First-principles data

* hexagonal Ti2TaGaC2 [P6_3/mmc]: r2SCAN ε2 at 0.5 eV excluding the intraband (Drude) term 48, ε2 at 0.75 eV excluding the intraband (Drude) term 36, ε2 at 1 eV excluding the intraband (Drude) term 31, ε2 at 1.25 eV excluding the intraband (Drude) term 31, ε2 at 1.5 eV excluding the intraband (Drude) term 30, ε2 at 2 eV excluding the intraband (Drude) term 22
* tetragonal MgAg6Au [P4/mmm]: r2SCAN ε2 at 3 eV excluding the intraband (Drude) term 3.4, ε2 at 5 eV excluding the intraband (Drude) term 3.9
* LaRh2Al5 [Immm]: r2SCAN ε2 at 0.5 eV excluding the intraband (Drude) term 52, ε2 at 0.75 eV excluding the intraband (Drude) term 40, ε2 at 1 eV excluding the intraband (Drude) term 37, ε2 at 1.25 eV excluding the intraband (Drude) term 29, ε2 at 1.5 eV excluding the intraband (Drude) term 20, ε2 at 2 eV excluding the intraband (Drude) term 15
* tetragonal Ag6GeO4(SO4) [I4_1/amd]: r2SCAN ε2 at 3 eV excluding the intraband (Drude) term 2.7, ε2 at 5 eV excluding the intraband (Drude) term 2.9
* tetragonal LaZn2Al6 [P4/mmm]: r2SCAN ε2 at 0.5 eV excluding the intraband (Drude) term 119, ε2 at 0.75 eV excluding the intraband (Drude) term 70, ε2 at 1 eV excluding the intraband (Drude) term 58, ε2 at 1.25 eV excluding the intraband (Drude) term 48, ε2 at 1.5 eV excluding the intraband (Drude) term 46, ε2 at 2 eV excluding the intraband (Drude) term 42
* monoclinic HfNbSe4 [C2/m]: r2SCAN+rVV10 ε2 at 0.5 eV excluding the intraband (Drude) term 3.5, ε2 at 0.75 eV excluding the intraband (Drude) term 6.0, ε2 at 1 eV excluding the intraband (Drude) term 7.2, ε2 at 1.25 eV excluding the intraband (Drude) term 10, ε2 at 1.5 eV excluding the intraband (Drude) term 11, ε2 at 2 eV excluding the intraband (Drude) term 7.4
* L21 TmPd2In: r2SCAN ε2 at 3 eV excluding the intraband (Drude) term 4.8, ε2 at 5 eV excluding the intraband (Drude) term 8.4
* orthorhombic HfCoNiPt [Pmmm]: r2SCAN ε2 at 3 eV excluding the intraband (Drude) term 24, ε2 at 5 eV excluding the intraband (Drude) term 7.6
* tetragonal Sc3Zn2Al [P4/mmm]: r2SCAN ε2 at 3 eV excluding the intraband (Drude) term 13, ε2 at 5 eV excluding the intraband (Drude) term 6.9
* La6As3TeSe2 [C2/m]: r2SCAN+rVV10 ε2 at 3 eV excluding the intraband (Drude) term 4.9, ε2 at 5 eV excluding the intraband (Drude) term 7.9
* orthorhombic ZrAuInGa [Pmmm]: r2SCAN ε2 at 0.5 eV excluding the intraband (Drude) term 29, ε2 at 0.75 eV excluding the intraband (Drude) term 28, ε2 at 1 eV excluding the intraband (Drude) term 26, ε2 at 1.25 eV excluding the intraband (Drude) term 23, ε2 at 1.5 eV excluding the intraband (Drude) term 21, ε2 at 2 eV excluding the intraband (Drude) term 24
* monoclinic Th6PSe3S2 [C2/m]: r2SCAN+rVV10 ε2 at 3 eV excluding the intraband (Drude) term 2.8, ε2 at 5 eV excluding the intraband (Drude) term 6.4
* orthorhombic Ti3CBi [Cmcm]: r2SCAN ε2 at 0.5 eV excluding the intraband (Drude) term 66, ε2 at 0.75 eV excluding the intraband (Drude) term 39, ε2 at 1 eV excluding the intraband (Drude) term 29, ε2 at 1.25 eV excluding the intraband (Drude) term 25, ε2 at 1.5 eV excluding the intraband (Drude) term 21, ε2 at 2 eV excluding the intraband (Drude) term 16
* NbCr3Ga2C2 [P3m1]: r2SCAN ε2 at 0.5 eV excluding the intraband (Drude) term 33, ε2 at 0.75 eV excluding the intraband (Drude) term 39, ε2 at 1 eV excluding the intraband (Drude) term 47, ε2 at 1.25 eV excluding the intraband (Drude) term 33, ε2 at 1.5 eV excluding the intraband (Drude) term 25, ε2 at 2 eV excluding the intraband (Drude) term 24
* Sc2AuAl3 [R-3m]: r2SCAN ε2 at 0.5 eV excluding the intraband (Drude) term 60, ε2 at 0.75 eV excluding the intraband (Drude) term 39, ε2 at 1 eV excluding the intraband (Drude) term 27, ε2 at 1.25 eV excluding the intraband (Drude) term 20, ε2 at 1.5 eV excluding the intraband (Drude) term 19, ε2 at 2 eV excluding the intraband (Drude) term 17
* orthorhombic Sc6PdC4 [Cmcm]: r2SCAN ε2 at 0.5 eV excluding the intraband (Drude) term 6.4, ε2 at 0.75 eV excluding the intraband (Drude) term 16, ε2 at 1 eV excluding the intraband (Drude) term 19, ε2 at 1.25 eV excluding the intraband (Drude) term 18, ε2 at 1.5 eV excluding the intraband (Drude) term 16, ε2 at 2 eV excluding the intraband (Drude) term 18
* tetragonal HoCo2B2 [I4/mmm]: r2SCAN ε2 at 3 eV excluding the intraband (Drude) term 8.9, ε2 at 5 eV excluding the intraband (Drude) term 9.6
* hexagonal Sc3Ir2Zn3 [P-62m]: r2SCAN ε2 at 0.5 eV excluding the intraband (Drude) term 67, ε2 at 0.75 eV excluding the intraband (Drude) term 55, ε2 at 1 eV excluding the intraband (Drude) term 55, ε2 at 1.25 eV excluding the intraband (Drude) term 44, ε2 at 1.5 eV excluding the intraband (Drude) term 25, ε2 at 2 eV excluding the intraband (Drude) term 15
* Y2RhAu3Ga4 [P-4m2]: r2SCAN ε2 at 3 eV excluding the intraband (Drude) term 14, ε2 at 5 eV excluding the intraband (Drude) term 6.0
* cubic Sc2RuAg [Fm-3m]: r2SCAN ε2 at 0.5 eV excluding the intraband (Drude) term 12, ε2 at 0.75 eV excluding the intraband (Drude) term 25, ε2 at 1 eV excluding the intraband (Drude) term 36, ε2 at 1.25 eV excluding the intraband (Drude) term 40, ε2 at 1.5 eV excluding the intraband (Drude) term 20, ε2 at 2 eV excluding the intraband (Drude) term 14
* tetragonal LaZrPd2 [P4/mmm]: r2SCAN ε2 at 3 eV excluding the intraband (Drude) term 10, ε2 at 5 eV excluding the intraband (Drude) term 9.9
* Sc4Co3Cu [P4/mmm]: r2SCAN ε2 at 0.5 eV excluding the intraband (Drude) term 30, ε2 at 0.75 eV excluding the intraband (Drude) term 18, ε2 at 1 eV excluding the intraband (Drude) term 18, ε2 at 1.25 eV excluding the intraband (Drude) term 18, ε2 at 1.5 eV excluding the intraband (Drude) term 14, ε2 at 2 eV excluding the intraband (Drude) term 14
* monoclinic MgPt2Au8 [C2/m]: r2SCAN ε2 at 0.5 eV excluding the intraband (Drude) term 87, ε2 at 0.75 eV excluding the intraband (Drude) term 35, ε2 at 1 eV excluding the intraband (Drude) term 20, ε2 at 1.25 eV excluding the intraband (Drude) term 17, ε2 at 1.5 eV excluding the intraband (Drude) term 17, ε2 at 2 eV excluding the intraband (Drude) term 14
* orthorhombic Mg4GaGe3 [Pmm2]: r2SCAN ε2 at 3 eV excluding the intraband (Drude) term 37, ε2 at 5 eV excluding the intraband (Drude) term 6.5
* tetragonal Ca7Ni4Sn13 [P4/m]: r2SCAN ε2 at 0.5 eV excluding the intraband (Drude) term 67, ε2 at 0.75 eV excluding the intraband (Drude) term 45, ε2 at 1 eV excluding the intraband (Drude) term 35, ε2 at 1.25 eV excluding the intraband (Drude) term 30, ε2 at 1.5 eV excluding the intraband (Drude) term 26, ε2 at 2 eV excluding the intraband (Drude) term 20
* tetragonal LaNiPdSbAs [P4/nmm]: r2SCAN ε2 at 0.5 eV excluding the intraband (Drude) term 48, ε2 at 0.75 eV excluding the intraband (Drude) term 42, ε2 at 1 eV excluding the intraband (Drude) term 36, ε2 at 1.25 eV excluding the intraband (Drude) term 22, ε2 at 1.5 eV excluding the intraband (Drude) term 16, ε2 at 2 eV excluding the intraband (Drude) term 14
* cubic Ba2ScGeO6 [Fm-3m]: r2SCAN ε2 at 0.5 eV excluding the intraband (Drude) term 4.6, ε2 at 0.75 eV excluding the intraband (Drude) term 2.4, ε2 at 1 eV excluding the intraband (Drude) term 0.47, ε2 at 1.25 eV excluding the intraband (Drude) term 0.23, ε2 at 1.5 eV excluding the intraband (Drude) term 0.44, ε2 at 2 eV excluding the intraband (Drude) term 0.63
* tetragonal PdIn2 [I4/mcm]: r2SCAN ε2 at 0.5 eV excluding the intraband (Drude) term 98, ε2 at 0.75 eV excluding the intraband (Drude) term 61, ε2 at 1 eV excluding the intraband (Drude) term 42, ε2 at 1.25 eV excluding the intraband (Drude) term 27, ε2 at 1.5 eV excluding the intraband (Drude) term 19, ε2 at 2 eV excluding the intraband (Drude) term 10
* Pd8Ga2Bi [C2/m]: r2SCAN ε2 at 3 eV excluding the intraband (Drude) term 11, ε2 at 5 eV excluding the intraband (Drude) term 6.4
* tetragonal ZrTa [P4/nmm]: r2SCAN ε2 at 3 eV excluding the intraband (Drude) term 13, ε2 at 5 eV excluding the intraband (Drude) term 17
* NbMo3 [P4/mmm]: r2SCAN ε2 at 0.5 eV excluding the intraband (Drude) term 33, ε2 at 0.75 eV excluding the intraband (Drude) term 21, ε2 at 1 eV excluding the intraband (Drude) term 28, ε2 at 1.25 eV excluding the intraband (Drude) term 36, ε2 at 1.5 eV excluding the intraband (Drude) term 34, ε2 at 2 eV excluding the intraband (Drude) term 28
* Ca2CuRhN2 [Pmmm]: r2SCAN ε2 at 0.5 eV excluding the intraband (Drude) term 12, ε2 at 0.75 eV excluding the intraband (Drude) term 8.0, ε2 at 1 eV excluding the intraband (Drude) term 10, ε2 at 1.25 eV excluding the intraband (Drude) term 6.3, ε2 at 1.5 eV excluding the intraband (Drude) term 4.3, ε2 at 2 eV excluding the intraband (Drude) term 4.1